We ran r2SCAN meta-GGA on Li4UO5 (I4/m) and found that its root-mean-square displacement of Li along one axis at 298 K is 0.128 Å, its root-mean-square displacement of U along one axis at 298 K is 0.059 Å and its root-mean-square displacement of O along one axis at 298 K is 0.092 Å.